Computed values

BaAgGa3 in I4mm by r2SCAN → lattice constant a 4.537 Å, lattice constant c 11.17 Å, density 6.560 g/cm³, mean distance to the nearest neighbour 2.838 Å, shortest distance from Ag to its first shell of neighbours 2.677 Å, longest distance from Ag to its first shell of neighbours 2.715 Å
Ta3S2 in I4/mmm by r²SCAN+D3(BJ) → lattice constant a 3.304 Å, lattice constant c 15.60 Å, density 11.84 g/cm³, mean distance to the nearest neighbour 2.567 Å, mean distance from S to its 5 nearest neighbours 2.567 Å
SrCa4CdSe6 in C2/m, -3.6% biaxial strain in the (010) plane by r2SCAN → lattice constant a 7.008 Å, lattice constant b 13.06 Å, lattice constant c 7.004 Å, density 4.569 g/cm³, mean distance to the nearest neighbour 2.826 Å, shortest distance from Se to its first shell of neighbours 2.702 Å
intermetallic TaAu5 in C2/m, under biaxial strain of +1.5% in the (001) plane by r2SCAN → lattice constant a 12.50 Å, lattice constant b 2.918 Å, lattice constant c 6.047 Å, density 18.17 g/cm³, mean distance to the nearest neighbour 2.852 Å, shortest distance from Ta to its first shell of neighbours 2.841 Å
ordered In0.6Ga0.4P in R3m by r2SCAN → lattice constant a 4.047 Å, lattice constant c 49.78 Å, density 4.506 g/cm³, mean distance to the nearest neighbour 2.437 Å
Ga2Al2N3As in P3m1, 20 GPa by r2SCAN → lattice constant a 3.177 Å, lattice constant c 10.83 Å, density 5.444 g/cm³, mean distance to the nearest neighbour 1.932 Å, shortest distance from Al to its first shell of neighbours 1.853 Å, longest distance from Al to its first shell of neighbours 1.895 Å
RuRhAu2 in I-4m2 by r2SCAN → lattice constant a 3.951 Å, lattice constant c 7.907 Å, density 16.09 g/cm³, mean distance to the nearest neighbour 2.794 Å
intermetallic Eu3CaMg2 in P4/mmm by PBEsol → lattice constant a 3.907 Å, lattice constant c 13.27 Å, density 4.464 g/cm³, mean distance to the nearest neighbour 3.476 Å, mean distance from Eu to its 8 nearest neighbours 3.547 Å
2H-SnS2, uniaxial [11-20] strain of -0.8% by r²SCAN+D3(BJ) → lattice constant a 3.656 Å, lattice constant c 5.960 Å, density 4.422 g/cm³, mean distance to the nearest neighbour 2.562 Å, shortest distance from Sn to its first shell of neighbours 2.562 Å, longest distance from Sn to its first shell of neighbours 2.573 Å [lab value: unstrained SnS2 (C6 (CdI2 type), P-3m1): a = 3.66 Å; unstrained SnS2 (P-3m1): density 4.5 g/cm³ (288 to 298 K)]
Ag2PbGeCl6 in R3 by r2SCAN → lattice constant a 7.152 Å, lattice constant c 18.80 Å, density 4.236 g/cm³, mean distance to the nearest neighbour 2.553 Å
NaLiAu2Pb2Te4 in P2, -3% uniaxial strain along [100] by HSE06 → lattice constant a 7.563 Å, lattice constant b 5.031 Å, lattice constant c 8.268 Å, density 7.213 g/cm³, mean distance to the nearest neighbour 2.782 Å, shortest distance from Te to its first shell of neighbours 2.584 Å
silver rhodium fluoride (AgRhF4) in Cmmm by r²SCAN+D3(BJ) → lattice constant a 7.449 Å, lattice constant b 7.525 Å, lattice constant c 3.105 Å, density 5.472 g/cm³, mean distance to the nearest neighbour 2.046 Å